Calculated properties

Mo1 Nb5 W4 (P4/mmm), (110) facet, 6.8-Å-thick slab
functional: GGA-PBEsol
work function: 4.72 eV

S4 Ta1 W1 (Pmmn), two-dimensional structure, 3 layers thick
functional: HSE06+D3(BJ)
work function: 6.11 eV

HfZrN (P3m1), (11-20) surface, 8.1 Å film
functional: GGA-PBEsol
work function: 3.12 eV

Fe1 Mg1 Sc2 (P4/mmm), (110) facet, 11.0-Å-thick slab
functional: MS1
work function: 3.59 eV

TaCo2Ga (Fm-3m), (110) surface, 8.3 Å film
functional: MS-B86bl
remark: doubtful
work function: 4.52 eV

Cu1 Ni2 Ti1 (Pmmn), (001) facet, 13.1-Å-thick slab
functional: HSE
work function: 4.23 eV

HfIrGe (Pnma), (100) surface, 12.9 Å film
functional: HSEsol
work function: 3.23 eV

N3 Y2 Zr2 (C2/m), (001) facet, 16.6-Å-thick slab
functional: GGA-PBEsol
work function: 3.55 eV

Au4 Ba1 Sr1 (Immm), (100) facet, 7.1-Å-thick slab
functional: HSE
work function: 3.16 eV

α-copper(I) gallium oxide, (10-10) facet, 6.9-Å-thick slab
functional: GGA-PBEsol
work function: 5.65 eV

Au3 Cu1 Hf2 (P4mm), (110) facet, 7.4-Å-thick slab
functional: GGA-PBEsol
work function: 4.48 eV

Pd1 Ti1, (100) thin film, film thickness ~11 Å
functional: DFT-LDA
work function: 4.47 eV

Co1 Cu1 Pd1 Sn1 (P3m1), (11-20) facet, 5.8-Å-thick slab
functional: r²SCAN
work function: 4.41 eV

Co1 Cu1 Pt2 (R-3m), (11-20) facet, 13.4-Å-thick slab
functional: DFT-LDA
work function: 4.99 eV

Fe5Ni7 (C2/m), (100) surface, 15.8 Å film
functional: GGA-PBEsol
work function: 4.75 eV

Nb2IrPdSi2 (Pmc21), (010) surface, 22.0 Å film
functional: vdW-DF3-opt1
work function: 4.61 eV

ScAgGe (P-6m2), (11-20) surface, 4.3 Å film
functional: GGA-PBEsol
work function: 4.25 eV

Ca3 Pd1, (010) thin film, thickness ~10 Å, Ba replacing the outermost Ca atoms
functional: GGA-PBEsol
work function: 2.27 eV

Au1 Mg1 Sb1 (F-43m), (110) facet, 9.1-Å-thick slab
functional: r2SCAN+D3(BJ)
work function: 4.01 eV

Ta3Al, (010) film, about 10 Å thick (on the ordered crystal's own axes), with Ga for the outermost Al
functional: HSE
work function: 4.49 eV

C1 N2 Zr6 (P-31m), (10-10) facet, 4.9-Å-thick slab
functional: SOGGA
work function: 3.07 eV

ZrTi4Ir (C2/m), (100) surface, 8.1 Å film
functional: r²SCAN
work function: 3.50 eV

In2 Ti3, (10-11) thin film, ~8 Å thick ({411} of the parent cubic lattice), outermost In replaced by Al
functional: GGA-PBEsol
work function: 4.14 eV

TiPdNiAl (F-43m), (110) surface, 10.6 Å film
functional: HSE
work function: 4.26 eV

heterogenite-3R (HCoO2), (10-10) facet, 6.6-Å-thick slab
functional: r2SCAN+rVV10
work function: 5.13 eV

Ir1 Ti1 Zn2 (F-43m), (110) facet, 8.6-Å-thick slab
functional: GGA-PBEsol
remark: doubtful: the cells may differ in a second way, such as a distortion that only some of them made, so their differences needn't come from the stated change
work function: 4.39 eV

Mo4 Nb1 W2 (I4mm), (100) facet, 7.9-Å-thick slab
functional: r2SCAN+SOC
work function: 3.97 eV

Hf3 In2 Pd1 Pt2 Zn1 (Amm2), (010) facet, 19.3-Å-thick slab
functional: HSE03
work function: 4.31 eV

Fe1 Hf4 Pt1 (P4/mcc), (101) facet, 4.2-Å-thick slab
functional: r²SCAN
work function: 3.74 eV

Rh1 Sr1 Zn1, (100) thin film, ca. 9 Å thick, in the ordered crystal's own setting
functional: GGA-PBEsol
work function: 3.17 eV

Ba1 Pt2 Zn2 (I4/mmm), (100) facet, 10.8-Å-thick slab
functional: AM05
work function: 2.78 eV

Nb2WMo2S10 (Cm), sheet, 2 layers
functional: OFR2
work function: 5.82 eV